## (110)-oriented cubic SrZrO₃ surface (Pm-3m, No. 221)
r2SCAN results
IP: 6.02 eV

## (011)-oriented Cs₂PbTe₂ surface (P-1, No. 2)
r2SCAN results
IP: 3.36 eV

## (011)-oriented Ba₃B₂N₄ surface (P2₁2₁2₁, No. 19)
r2SCAN results
IP: 2.81 eV

## BaPbS2 (P21/c), (010) surface
r2SCAN results
IP: 4.29 eV

## (10-2)-oriented Ba₂Sr₃O(O₂)₄ surface (C2/m, No. 12)
r2SCAN results
IP: 4.54 eV

## NbMoO4 (P2/c), (11-1) surface
r2SCAN results
IP: 4.68 eV

## (11-20)-oriented ZnBeTe₂ surface (R3m, No. 160)
r2SCAN results
IP: 5.42 eV

## Pb6S5 (C2/m), (131) surface
r²SCAN+rVV10 results
IP: 3.67 eV